Simulation summary

* BaFeCm2S5 [I4cm, no. 108]: r2SCAN meta-GGA total magnetic moment 10 μB per formula unit, saturation magnetization 0.57 T